DFT results

Formula & Symmetry & Case & Theory & Remark & Result \\
\hline
MgPt$_8$ & I4/mmm, tetragonal & (110) face, d$_{slab}$ = 11.7 Å & EAM (force field) & - & γ$_{surf}$ 2.59 J/m^2 \\
L12 Ag$_3$In & - & Si$_{\mathrm{In}}$ defect, site fraction 1/8 & HSE03 & doubtful & electronic density of states near the Fermi level (within about 0.4 eV) 0.299 states/eV per atom \\